Simulation summary

* ordered GaP0.5As0.5 (Pmn21), (001) in-plane biaxial strain of +1%: r2SCAN static relative permittivity 13
* HgTe (F-43m), +1.6% uniaxial strain along [110], other dimensions held: PBE average nearest-neighbor distance ⟨d_NN⟩ 2.893 Å, shortest Te nearest-neighbour distance 2.893 Å, longest Te bond length in the first coordination shell 2.902 Å
* BiCuBr2I2 (P2/m), under 4.5 GPa: vdW-DF-C09 average electron effective mass 0.36 m_e
* La2Ti3AuSi4 (P-4m2): PBE (remark: doubtful: it includes the strain energy of another functional's geometry) formation energy from the elements -0.7 eV atom⁻¹